First-principles data

Q: What does rev-vdW-DF2 give for Mo(NH)I4 adsorbed on Mo/N-terminated β-Mo2N(001) (remark: a pose with a barely broken bond is lower; close to its periodic image, so may depend on the cell's size; some starts fell apart, so it may be short-lived)?
A: The d(N–H) in the adsorbate is 1.03 Å.

Task: estimate the r2SCAN+rVV10 result for polar orthorhombic (Pca21) Hf0.5Zr0.5O2 with Sc on 6.25% of the cation sites and compensating vacancies on 1.56% of the O sites (in-plane cell vectors of the polar phase's (111) plane scaled by +2% biaxial strain, own orientation of lowest energy, one special quasi-random Hf15Zr15Sc2O63 cell).
Answer: average effective coordination number of Sc 6.0, average bond distance of Sc to its bonded neighbors 2.142 Å, average effective coordination number of Hf 6.6, average bond distance of Hf to its bonded neighbors 2.139 Å, average effective coordination number of Zr 6.5 and average bond distance of Zr to its bonded neighbors 2.149 Å

Q: What does ωB97M-V//ωB97X-D3(BJ) give for the gas-phase dissociative ionization e⁻ + ScH(vinyl)2 → ScH(vinyl)⁺ + C2H3 + 2 e⁻ (remark: not checked against measurements)?
A: The thermochemical reaction threshold ΔE(0 K) is 9.62 eV.

Q: What does B3LYP-D4/C-PCM give for the first transition state (TS1) for OH⁻ attack on GeH2(OH)-SiH3 (a cluster representing SiGe) leading to Ge–Si bond rupture in water (3 further explicit waters, etchant at 1 mol/L, associative path; at this point: Ge-O forms and H transfer)?
A: The germanium–silicon separation along the bond to the leaving group is 2.387 Å, the magnitude of the imaginary wavenumber is 765 cm^-1, the forming Ge–O bond distance is 2.426 Å and the angle between the forming bond and the leaving-group bond is 82 °.

Task: estimate the optB88-vdW//rev-vdW-DF2 result for the reaction SiHCl* → SiCl* + H* on Si-terminated Mo5Si3(110) (remark: not checked against measurements).
Answer: reaction energy relative to isolated adsorbed species, without coadsorbate interactions -0.17 eV

Q: What does RPBE ΔSCF on r2SCAN+rVV10 geometries give for a surface Ru atom (bonded to 9 Ru, and to Ru of the adsorbate; level with the adsorbate-free surface's top heavy atom) beside the adsorbed product of the step RuO4 → RuO3* + O* on uncovered (0001) face of ruthenium (0.99 nm⁻² coverage) (remark: its lab check passed, but had no case like this; the product may have lower forms)?
A: The Fermi-referenced Ru 3d5/2 XPS binding energy calibrated to a single measured peak is 279.73 eV and the Ru 3d5/2 CLS relative to the substrate component is -0.27 eV.

Task: estimate the LAK + Boltzmann transport result for CsCl-structure NiAl(100) (Al-terminated) with one Ta_ads per cell (slab cell with in-plane area A = 131 Å^2) (remark: the same calculation in r2SCAN missed its lab check on pure metals).
Answer: 1 − p, with p the Fuchs specularity parameter (0 for specular reflection) 0.383, one surface's contribution to (ρ − ρ_0)d in a thick film 4.33 μΩ cm nm, σ_d (diffuse scattering, per defect) 47.5 Å² and defect-induced increase in the resistivity-thickness product, scaled to a defect density of 1 nm⁻² 5.36 μΩ cm nm

Q: What does r2SCAN meta-GGA give for an O atom (bonded to 1 In and 2 Ga at 1.83 to 2.13 Å) in amorphous InGaZnO_x (In/Ga/Zn molar ratio 2/1/1) (pristine structure from quench run 6) (remark: such values missed their lab check; a learned potential made the glass)?
A: The ¹⁷O C_Q is 5.20 MHz and the electric field gradient asymmetry parameter is 0.54.

Task: estimate the r2SCAN meta-GGA result for an In atom (bonded to 4 O; to 5 O without the defect; 2.15 Å from the defect) at an O vacancy (charge +2; the missing O was bonded to 4 In; nearest metals In at 2.1 Å, In at 2.2 Å, In at 2.4 Å, In at 2.8 Å and Zn at 3.0 Å) in amorphous In-Zn oxide (In:Zn = 1:2) (remark: not checked against measurements; a learned potential made the glass; includes a lasting rearrangement of the glass; without the cell's charged background, about 0.2 eV higher per unit of positive charge; with the core hole its sign may differ).
Answer: initial-state indium 1s core-electron binding energy minus its mean value in the film without defects 0.62 eV and initial-state In 1s core-level binding energy shift relative to the same atom in the defect-free structure 0.19 eV

Q: What does LAK ΔSCF on r2SCAN geometries give for an In atom (neighbours O at 2.08, 2.13, 2.15, 2.16 and 2.27 Å; nearest metal In at 3.21 Å) in amorphous InGaZnO_x (In/Ga/Zn molar ratio 1/2/1) (pristine structure from quench run 1) (remark: not checked against measurements; a learned potential made the glass)?
A: The In 3d XPS binding energy shift vs. the mean over In atoms in the defect-free film is 0.09 eV.

Q: What does ωB97X-D3(BJ) give for the abstraction reaction ReF6 + H → ReF5 + HF in the gas phase?
A: The length of the reacting Re–F bond in the first reactant is 1.82 Å, the Mayer bond order (MBO) of the reactive Re–F bond in the first reactant is 1.07 and the q(Re) (Hirshfeld, reactant 1) is 0.92 e.

Q: What does PBE0-D3(BJ) give for the gas-phase reaction CdBr → Cd + Br?
A: The enthalpy of bond dissociation at 298 K is 158.3 kJ/mol and the entropy of reaction, ΔS_rxn (T = 298 K, P = 1 bar) is 78 J/(mol K).

Task: estimate the DD-RSH-CAM result for the Pt interstitial (Pt_i) in 4H-SiC (remark: a lower state may be missing; a further charge may be stable; this method missed its lab check).
Answer: highest thermodynamically stable charge state 2 e and q_min (lowest stable charge state) 0.00 e

Q: What does r2SCAN+rVV10 give for 3-atom Al cluster on H-passivated Si(111) with one H per surface Si atom (lowest-energy 2D structure, lying flat) (remark: the flat form may be barely stable, or a saddle; the flat form isn't level)?
A: The minimum Al–Al distance within the cluster is 2.65 Å, the nearest-neighbor distance to a surface H atom is 1.88 Å, the net spin magnetisation of the cluster by Hirshfeld partitioning is 0.4 μ_B and the cluster–substrate binding energy excluding the relaxation of the detached cluster (positive = bound) is 1.17 eV.

Q: What does rev-vdW-DF2 give for the reaction Nb(N(CH3)2)2* → Nb(N(CH3)2)* + N(CH3)2* on Si-terminated NbSi2(10-12) (remark: this method missed its lab check)?
A: The reaction barrier measured from the adsorbed reactant is 0.57 eV.

Task: estimate the DD-PBE0 on r2SCAN+rVV10 geometries result for perovskite SrTiO3:Ba (1 Ba_Sr per 4 f.u.) ((001) film at +1% biaxial strain, space group Pmm2) (remark: not checked against measurements; for one orientation of the dopants).
Answer: computed band gap 3.54 eV